DFT results

crystal; space group; case; theory; remark; formation energy [eV]
Ta6PtSn; Pm-3; neutral Pt vacancy, 32-atom cell, from the pure elements; r²SCAN; -; 5.4
calcium magnesium selenide Ca4MgSe5; R-3m; neutral missing calcium atom (v_Ca) (site 1 of 2), 30-atom cell, chemical potentials of the pure elements; r²SCAN; -; 7.3
strontium platinum palladium phosphide Sr4PtPd5P6; Immm; neutral interstitial strontium (Sr_i), 32-atom cell, chemical potentials of the pure elements; TM; doubtful: it includes the strain energy of another functional's geometry; 3.3
niobium titanium carbide NbTi2C3; P-3m1; neutral missing carbon atom (v_C) (next to 3 Nb and 3 Ti), 24-atom cell, chemical potentials of the pure elements; OFR2; doubtful: it includes the strain energy of another functional's geometry; 1.1
SrNiSnGe2; I4mm; neutral Sn-on-Ge antisite, 25-atom cell, from the pure elements; GGA-PBEsol; -; 0.1
NbRh7 intermetallic; Fm-3m; neutral antisite niobium on the rhodium sublattice (Nb_Rh) (next to 12 Rh), 32-atom simulation cell, Nb-rich chemical potentials; r²SCAN+rVV10+SOC; -; -2.3
Mg3Hf2TaN6; C2/m; neutral Mg vacancy (site 1 of 2), 36-atom cell, from the pure elements; r²SCAN; -; 1.6
ordered IrGa0.75Al0.25; P4/mmm; neutral hydrogen interstitial (H_i), 32-atom cell, chemical potentials of the pure elements; r²SCAN+SOC; doubtful: it includes the strain energy of another functional's geometry; 1.2
lanthanum germanide La4Ge3; I-43d; neutral missing lanthanum atom (v_La), 28-atom simulation cell, Ge-rich chemical potentials; GGA-PBEsol; -; 1.9
WAlN2; P3m1; neutral N interstitial, 32-atom cell, from the pure elements; r²SCAN; -; 1.2
scandium nickel boride Sc3Ni7B2; C2/m; neutral missing nickel atom (v_Ni) (12-fold site), 36-atom cell, chemical potentials of the pure elements; r²SCAN; -; 2.5
calcium platinum nitride CaPtN; P42/mmc; neutral missing nitrogen atom (v_N), 24-atom cell, chemical potentials of the pure elements; rSCAN; doubtful: it includes the strain energy of another functional's geometry; 1.5
Ti2TaAl9 intermetallic; Fmmm; neutral missing aluminum atom (v_Al) (site 2 of 4), 36-atom cell, chemical potentials of the pure elements; OFR2; doubtful: it includes the strain energy of another functional's geometry; 2.7
Cs2TeO2F4; C2/m; neutral F vacancy, 36-atom cell, from the pure elements; HSE; doubtful: it includes the strain energy of another functional's geometry; 3.9
BaYIn2 intermetallic; P4/mmm; neutral antisite yttrium on the indium sublattice (Y_In), 32-atom cell, chemical potentials of the pure elements; GGA-PBEsol; -; 1.5
HfZrGe2O8; Pm; neutral antisite zirconium on the hafnium sublattice (Zr_Hf), 48-atom cell, chemical potentials of the pure elements; OFR2; doubtful: it includes the strain energy of another functional's geometry; 0.5
tantalum tin sulfide TaSn3S8; P2/m; neutral copper interstitial (Cu_i), 24-atom cell, chemical potentials of the pure elements; BEEF-vdW; doubtful: it includes the strain energy of another functional's geometry; 0.0
Sn3PtS7Te; R3m; neutral missing sulfur atom (v_S) (site 2 of 3), 24-atom cell, chemical potentials of the pure elements; r²SCAN; -; 1.6
Ca2PtPd3Al4 intermetallic; P-4m2; neutral antisite calcium on the aluminum sublattice (Ca_Al) (site 3 of 3), 40-atom cell, chemical potentials of the pure elements; GGA-PBEsol; -; 1.4
Zr3Se4Te2; -; neutral missing selenium atom (v_Se) (site 1 of 2) in a sheet, 27-atom cell, chemical potentials of the pure elements; SevenNet-l3i5 (machine-learned potential); -; 2.4
Y8CP3Se3; R-3m; neutral interstitial carbon (C_i), 30-atom cell, chemical potentials of the pure elements; GGA-PBEsol; -; -0.3
In8P6AsSb; Pm; neutral missing phosphorus atom (v_P) (site 2 of 6), 32-atom cell, chemical potentials of the pure elements; GGA-PBEsol; -; 1.8
Mg2Sc3Hf; P4/mmm; neutral Hf vacancy, 24-atom cell, from the pure elements; rev-vdW-DF2; doubtful: it includes the strain energy of another functional's geometry; 2.7
beryllium cadmium zinc sulfide BeCdZn2S4; Cm; neutral missing sulfur atom (v_S) (site 6 of 8), 32-atom cell, chemical potentials of the pure elements; LDA; doubtful: it includes the strain energy of another functional's geometry; 3.7
Cu2HgSiSe4; I-42m; neutral antisite silicon on the copper sublattice (Si_Cu), 32-atom cell, chemical potentials of the pure elements; r²SCAN+rVV10; doubtful: it includes the strain energy of another functional's geometry; 2.5
Ga2Al3BN6; R3; neutral antisite aluminum on the boron sublattice (Al_B), 48-atom cell, chemical potentials of the pure elements; MACE-MPA-0+D3(BJ) (machine-learned potential); -; -1.5
CsH2N; P1; neutral missing cesium atom (v_Cs), 52-atom cell, chemical potentials of the pure elements; GGA-PBEsol; -; 2.5
lithium mercury aluminum selenide LiHg2AlSe4; I-4; neutral antisite mercury on the lithium sublattice (Hg_Li), 40-atom cell, chemical potentials of the pure elements; r²SCAN+SOC; doubtful: it includes the strain energy of another functional's geometry; 2.9
Fr2NbSeBr5; I4mm; neutral missing francium atom (v_Fr), 36-atom cell, chemical potentials of the pure elements; r²SCAN; -; 5.0
chalcopyrite CuTlS2; -; neutral antisite thallium on the sulfur sublattice (Tl_S), 32-atom cell, chemical potentials of the pure elements; PET-MAD-S 1.6+D3(BJ) (machine-learned potential); -; 1.1
YRhAu2 intermetallic; I-4m2; neutral antisite yttrium on the gold sublattice (Y_Au) (site 2 of 2), 32-atom cell, chemical potentials of the pure elements; r²SCAN; -; 0.3
RhCo2Ni3Al6 intermetallic; Amm2; neutral antisite aluminum on the nickel sublattice (Al_Ni) (site 2 of 3), 24-atom cell, chemical potentials of the pure elements; PET-OMat-S (machine-learned potential); -; 1.7